First-principles data

transition-state theory on optB88-vdW//r2SCAN+rVV10 run on bare molybdenum(110), trimethylgallium adsorbed on a full inhibitor layer of aniline (bound by aniline → C6H6N* + ½ H2; 2.6 per nm²), less one molecule per cell,, 1.54 nm² surface unit cell, gas-phase pressure of 10 Pa (remark: not checked against measurements; with estimated vibrations) finished: log10 of the equilibrium fractional coverage by the intact molecule, ignoring reactions (250 °C) = 0.0
PBEsol ΔSCF on r2SCAN geometries run on wurtzite AlN [P63mc], B on Al's site next to interstitial H, charge +1, atom: N with 1 H at 1.01 Å and 3 Al at 1.88 to 1.90 Å, 1.0 Å from the defect (remark: such values missed their lab check) finished: core-level N 1s binding-energy shift (relative to the perfect crystal) = 1.18 eV
DD-PBE0 on HSE06 geometries run on IGZO (InGaZnO4) [P2/m], pair made of the O self-interstitial and Al replacing Zn, Ga and Zn ordered in rows, charge 0, spin 1/2, about C1 symmetry, nucleus: In with 6 O at 2.16 to 2.23 Å, 3.44 Å from the atom with the most spin (remark: this charge is never the stable one) finished: quadrupole coupling eQVzz/h of ¹¹⁵In = 138 MHz, net spin on the atom (in its Voronoi cell) = 0.000 electrons
HSE06-D3(BJ)//r2SCAN+rVV10 run on α-cristobalite SiO2(101), θ(F) = 4.9 nm⁻², ligand transfer F* + Si(CH3)3(NMe2) → NMe2* + SiF(CH3)3, which hands NMe2 to a top Si atom (originally bonded to 3 O and 1 F), simulation cell with a 1.63 nm² cross-section parallel to the surface (remark: not checked against measurements) finished: adsorption energy before reaction (negative if bound) = -0.49 eV, reaction energy (from the separated reactants to the separated products) = -0.45 eV, reaction energy (from the separated reactants to the adsorbed products, before desorption) = -0.89 eV, desorption energy of the gaseous product = 0.44 eV
harmonic transition-state theory on optB88-vdW//rev-vdW-DF2 run on decomposition of adsorbed cyclo[CH(SiCl2)CHCHCHCH] to adsorbed cyclo[CH(SiCl)CHCHCHCH] and adsorbed Cl on Si-terminated tetragonal MoSi2(112) (remark: the same calculation in rev-vdW-DF2 missed its lab check on barriers; the surface itself rearranges) finished: log10 of the forward rate constant in s⁻¹ (200 °C) = 4.5, log10 of the forward rate constant in s⁻¹ (300 °C) = 5.9, log10 of the forward rate constant in s⁻¹ (400 °C) = 7.0, log10 of the backward rate constant in s⁻¹ (300 °C, per site at unit coverages) = 5.0
PBEsol ΔSCF on r2SCAN+rVV10 geometries run on OH-terminated amorphous Al2O3 (7.2 OH nm⁻²), O atom (bonded to C and Hf, and to Al of the surface; O-C 1.42 Å, O-Hf 2.33 Å, O-surface Al 1.85 Å) of intact adsorbed Hf(OMe)4, surface concentration Γ = 0.90 nm⁻² (remark: its lab check passed, but had no case like this; one small patch, and a learned potential made the glass; the surface is metastable, as it has a lower form; partly dissociated, with a bond stretched by over 18%; a bond of the surface opens) finished: core-level O 1s binding energy (from the vacuum level of the adsorbate-free surface, calibrated to one measured line) = 536.64 eV, core-level O 1s binding-energy shift (relative to the substrate's own line) = 0.60 eV
GGA-PBEsol run on Se diffusion along the Σ5 (310)[001] symmetric tilt grain boundary in fcc Ag (remark: the same calculation in r2SCAN missed its lab check) finished: segregation energy from its most stable site in bulk Ag (negative if bound) = -0.51 eV
LAK + Boltzmann transport with a constant mean free path run on Ti8C5 [R-3m], at the r2SCAN equilibrium geometry (remark: not checked against measurements) finished: transverse orbital magnetoresistance Δρ/ρ (averaged over three axes, with field times mean free path at 100 T nm) = 4.7 %, transverse orbital magnetoresistance Δρ/ρ (averaged over three axes, with field times mean free path at 1000 T nm) = 100 %, longitudinal orbital magnetoresistance Δρ/ρ (averaged over three axes, with field times mean free path at 100 T nm) = 2.3 %, longitudinal orbital magnetoresistance Δρ/ρ (averaged over three axes, with field times mean free path at 1000 T nm) = 41 %
rev-vdW-DF2 run on AlCl2I adsorbed on Al-terminated Al3Ti(110) (remark: this method missed its lab check on binding energies) finished: harmonic free energy of adsorption at 10 Pa (200 °C) = -0.85 eV, harmonic free energy of adsorption at 10 Pa (300 °C) = -0.59 eV, harmonic free energy of adsorption at 10 Pa (400 °C) = -0.32 eV
rev-vdW-DF2 run on Janus MoSSe monolayer (Se-Mo-S, S facing up) on a single MoSe2 layer in AbA CbC registry, bottom-up stacking notation, uppercase anions, strained into a commensurate 1×1 cell (remark: not checked against measurements; sensitive to the choice of valence shells) finished: energy relative to AbA BaB stacking = 26.45 meV per unit cell, interlayer spacing between the facing atomic planes = 3.296 Å
rev-vdW-DF2//r2SCAN+rVV10 run on Ir(111) with 8.8 F per nm² on its terrace, etch step *IrF3 + *F → IrF4(g) (the Ir is an adatom, and takes F from the terrace), 1.02 nm² cell (remark: not checked against measurements; the open-shell product is less sure) finished: overall barrier (largest rise from any state to a later one, desorption included) = 2.82 eV
LAK on r2SCAN geometries run on amorphous In-Ga-Zn oxide (In:Ga:Zn = 2:1:1), Zn atom (bonded to 3 O at 1.84 to 1.96 Å), defect-free, quenched sample 6 (remark: such values missed their lab check; a learned potential made the glass) finished: quadrupole coupling C_Q of ⁶⁷Zn = 54.0 MHz
PW6B95-D3(BJ)//ωB97X-D3(BJ) run on product complex of the gas-phase ligand exchange SiHCl3 + Al(N(CH3)2)3 → SiCl3N(CH3)2 + AlH(N(CH3)2)2, singlet state (remark: not checked against measurements) finished: enthalpy at 298 K relative to the separated reactants = -57.2 kJ/mol
ωB97M-V//ωB97X-D3(BJ) run on removal of one neutral hydrogen atom from gaseous Ta(O)H2⁻ to leave Ta(O)H⁻ (remark: not checked against measurements; a ground state's spin is unsure; spin-contaminated) finished: dissociation energy at 0 K = 3.26 eV
PBEsol on r2SCAN geometries run on diniobium nitride (Nb2N) [P-31m], Ag interstitial (remark: not checked against measurements) finished: solution energy (against bulk Ag) = 6.73 eV
scalar-relativistic LDA run on an isolated pair of neutral C and Br atoms, lowest electronic state found, relative to the separate atoms (remark: not checked against measurements) finished: interaction energy (1.5 Å apart) = -3.083 eV, interaction energy (1.6 Å apart) = -4.156 eV
r2SCAN-D4//PBE0-D3(BJ) run on the gas-phase reaction TeMe(SiMe3) → TeMe + SiMe3 (remark: spin-orbit coupling is treated only roughly) finished: bond dissociation enthalpy at 298 K = 260.2 kJ/mol
PBE0-D3(BJ) run on gas-phase reaction Rh(acnac)3 + NH3 → Rh(NH2)(acnac)2 + Hacnac, acnac: 4-methylamino-3-penten-2-onato finished: magnitude of the transition state's imaginary frequency = 609 cm-1, N-H distance in the transition state (breaking bond) = 1.422 Å, Rh-N distance in the transition state (breaking bond) = 3.655 Å, N-H distance in the transition state (forming bond) = 1.174 Å, Rh-N distance in the transition state (forming bond) = 2.023 Å
r2SCAN meta-GGA run on In-Ga-Zn oxide (amorphous, 2:2:1 metal atomic ratio), H atom (of a hydroxyl; nearest O at 1.034 and 1.44 Å; its O has Ga at 1.86 Å (which has 4 O), In at 2.09 Å (6 O)) at interstitial H (charge +1; as a hydroxyl; nearest metals Ga at 2.5 Å, Ga at 2.5 Å, In at 2.6 Å, Ga at 2.7 Å and In at 3.1 Å) (remark: such values missed their lab check, which had only other elements; a learned potential made the glass) finished: quadrupole coupling C_Q of ²H = 0.125 MHz, field-gradient asymmetry η = 0.13
HSE06 hybrid DFT run on H at an interstitial site in amorphous In-Ga-Zn oxide (In:Ga:Zn = 3:1:2 at. ratio), Δμ = 0 relative to ½H2, EF = CBM, sample 5 with 168 atoms (remark: a learned potential made the glass; not checked against measurements; the trap may ionise in a larger cell) finished: formation energy at the most stable site (charge -1, as a hydroxyl beside two trapped electrons) = 0.48 eV
DD-r2SCAN run on β-gallium oxide, Ga-site vacancy, gallium site having 4 oxygen neighbours, mean distance 1.84 Å, excess of spin-up over spin-down worth 2 μB at charge -1 and 1 μB at charge -2, charge -2 relaxed to a metastable form (remark: one charge is never the lowest (negative U); such values missed their lab check) finished: vertical emission energy if radiative (electron capture at charge -1) = 1.10 eV, vertical photoionization energy (electron release from charge -2) = 3.84 eV
transition-state theory with Eckart tunneling on ωB97M-V//ωB97X-D3(BJ) run on gas-phase oxidative addition of N2H4 to RhCl(PF3) to form Rh(NH2)2Cl(PF3) (remark: this method missed its lab check on rates; needs a change of spin, so may be far slower; may be far slower at low pressure; a path in another spin may be far faster) finished: log10 of the reaction probability per collision (100 °C, triplet path, high-pressure limit) = -13.6, log10 of the reaction probability per collision (200 °C, triplet path, high-pressure limit) = -11.8, log10 of the reaction probability per collision (300 °C, triplet path, high-pressure limit) = -10.6, log10 of the reaction probability per collision (400 °C, triplet path, high-pressure limit) = -9.7
rev-vdW-DF2 run on the reaction AlCl3* → AlCl2* + Cl* on Cu(111) (remark: this method puts whole depositions too far uphill) finished: reaction energy (each species adsorbed separately) = 0.14 eV
rev-vdW-DF2 run on cyclo[C(CF3)CHC(CF3)OSiO] adsorbed on Rh(211) finished: net Bader charge on the adsorbate = 0.14 e, work function change on adsorption (one adsorbate per 1.78 nm²) = 0.23 eV, highest harmonic wavenumber of the adsorbate = 3099 cm-1
r2SCAN + Boltzmann transport with electron-phonon scattering run on Hf2Cd [I4/mmm] (remark: this method missed its lab check) finished: phonon-limited resistivity at 295 K (along a) = 33.4 μΩ cm, phonon-limited resistivity at 295 K (along c) = 42.3 μΩ cm, phonon-limited resistivity at 295 K (from the conductivity's mean over directions) = 35.9 μΩ cm, electron mean free path at 295 K, as ρλ over the phonon-limited resistivity = 4.83 nm
scalar-relativistic r2SCAN run on single gas-phase pair of neutral N and Na atoms, lowest state found, φ defined by V(r) = (Z_1Z_2e²/4πε_0r)φ(r) (remark: not checked against measurements) finished: screening function (0.7 Å apart) = 0.0459, screening function (0.8 Å apart) = 0.0325, screening function (0.9 Å apart) = 0.0239, screening function (1 Å apart) = 0.0180, screening function (1.1 Å apart) = 0.0138, screening function (1.2 Å apart) = 0.0106
r2SCAN on HSE06 geometries run on diamond-cubic Ge [Fd-3m], B on Ge's site next to a vacancy of Ge, at the measured lattice, charge 0, spin 1/2, about Cs symmetry, nucleus: Ge with 4 Ge at 2.44 to 2.47 Å, 4.11 Å from the atom with the most spin, mean of 2 alike (remark: sensitive to the k-mesh) finished: net spin on the atom (in its Voronoi cell) = 0.037 electrons
ωB97X-D3(BJ) run on gaseous ZnEt2(OH2), name: aquadiethylzinc finished: Zn-C distance (center to ligand) = 1.973 Å, Zn-O distance = 2.371 Å, C-Zn-C angle = 165 degrees, smallest C-Zn-O angle = 97 degrees, largest C-Zn-O angle = 98 degrees
ωB97M-V/SMD//B3LYP-D4 run on cleavage of the Ti–O bond by aqueous H2PO4⁻ in the Ti(OH)3-OTi(OH)3 cluster model of TiO2, 3 additional explicit water molecules, 1 M etchant, pathway in which the metal first binds the incoming group (remark: this method missed its lab check; includes the metal's uptake of water; the metal may hold too few waters; forms with a further bridge, which can be much lower, were left out) finished: electronic energy of the third intermediate relative to the separated reactants (with the bond whole and a new group other than water on the metal) = -95.5 kJ/mol, electronic energy of the fourth transition state relative to the separated reactants (Ti-O breaks) = -61.8 kJ/mol, electronic energy of the fourth intermediate relative to the separated reactants (with the bond whole and a new group other than water on the metal) = -78.3 kJ/mol, electronic energy of the fifth transition state relative to the separated reactants (Ti-O breaks) = -67.4 kJ/mol, electronic energy of the product complex relative to the separated reactants = -68.6 kJ/mol
r2SCAN meta-GGA run on vacancy-compensated Sm-doped Pca2₁ ZrO2, Sm on 6.25% of cation sites and vacancies on 1.56% of O sites, stress-free, single Zr30Sm2O63 special quasirandom structure, collective polarization reversal through the Pbcm intermediate with oxygen crossing the cation planes (remark: the same calculation in r2SCAN+rVV10 missed its lab check; real films switch at far lower fields) finished: intrinsic coercive field from the path's steepest slope (forward) = 15.4 MV/cm, intrinsic coercive field from the path's steepest slope (backward) = 14.9 MV/cm
ωB97M-V//ωB97X-D3(BJ) run on gas-phase ion-pair formation e⁻ + SiH3(dmp) → SiH2(dmp)⁺ + H⁻ + e⁻, dmp: 3-dimethylaminopropyl (remark: not checked against measurements) finished: thermochemical threshold energy at 0 K = 7.20 eV
harmonic transition-state theory on RPBE//rev-vdW-DF2 run on dissociation of adsorbed CH3CH2CHC into CH3CHCHC* and H* on Al-terminated θ-CuAl2(001) finished: log10 of the forward rate constant in s⁻¹ (200 °C) = 4.8, log10 of the forward rate constant in s⁻¹ (300 °C) = 6.2, log10 of the forward rate constant in s⁻¹ (400 °C) = 7.2, log10 of the backward rate constant in s⁻¹ (300 °C, per site at unit coverages) = 8.1